Simulation summary

r²SCAN predicts that hexagonal CaYPd4Zn2 (space group #187) has a density of 7.596 g/cm³, a mean distance to the nearest neighbour of 2.695 Å, a lattice constant a of 4.365 Å, a lattice constant c of 9.083 Å and a mean distance from the Zn site to its 6 nearest neighbours of 2.614 Å.